When MoSTe (space group R3m, rhombohedral) ((0001) biaxial strain, ε = +1%) is calculated with PET-OMAD-S+D3(BJ) (machine-learned potential), the V/N is 19.3 Å³/atom.
When Ba2ScHfO6 (space group Fm-3m) is calculated with TM, the ΔH_f is -3.25 eV per atom.
When LaHI2 (space group P63/mmc, hexagonal) is calculated with rVV10+SOC, the average electron effective mass is 1.51 m_0.
When Sc2PbTiO6 (space group R3, rhombohedral) ((0001) biaxial strain, ε = +2.4%) is calculated with DD-r2SCANH, the calculated bandgap energy is 4.09 eV.
When K2RhO2F (space group P-3m1, trigonal) is calculated with r2SCAN, the lattice parameter along the a axis is 3.262 Å, the unit-cell edge length c is 9.040 Å, the theoretical density is 4.625 g/cm^3 and the average distance from each atom to its closest neighbor is 2.327 Å.
We ran PBEsol on NbRhPb (space group F-43m, cubic) and found that its calculated bandgap energy is 0.82 eV.
We ran r2SCAN+SOC on La4Sc (space group R-3m, rhombohedral) (remark: doubtful: it includes the strain energy of another functional's geometry) and found that its ΔH_f is 0.05 eV per atom.
We ran LDA on ZrAsP (space group P4/nmm, tetragonal) and found that its ΔH_f is -1.03 eV per atom.
When Al2B3N5 (space group R3m) is calculated with PBEsol, the V/N is 7.7 Å³/atom.
When Ca2IrPdZn (space group Cm) is calculated with optB88-vdW, the N(E) within ~0.4 eV of E_F is 0.379 states/eV per atom.
When chalcopyrite CdSnAs2 (space group I-42d) is calculated with PBEsol, the lowest zone-centre optic mode frequency (negative when imaginary) is 40.03 1/cm, the mean κ_lat (T = 300 K) is 7.917 W/(m·K), the in-plane (⊥ c) lattice thermal conductivity at 300 K is 7.905 W/(m·K), the κ_L along the c axis at 300 K is 7.940 W/(m·K) and the directionally averaged lattice thermal conductivity at 300 K without isotope scattering is 8.063 W/(m·K). When CdSnAs2 (I-42d) is measured, the thermal conductivity is 4 W/(m K) (chalcopyrite, 300 K) and the thermal conductivity is 4 W/(m K) (298 K).
When MgCd2ZnSTe3 (space group Amm2) is calculated with r2SCAN, the directional harmonic mean hole mass ⟨1/m_h*⟩⁻¹ is 0.277 m_0.